First-principles data

formula & space group & system & functional & result \\
\hline
B2 MoTa & - & lattice parameters set to WMo values & PET-OMAD-S (machine-learned potential) & longitudinal wave speed cL in a polycrystal 4.900 km s⁻¹; polycrystalline shear wave velocity 2.123 km s⁻¹; Debye temperature ΘD from the average sound velocity 286.3 K \\
HfTa2C3 & I4/mmm & - & LDA & mean atomic volume 11.0 Å³ per atom \\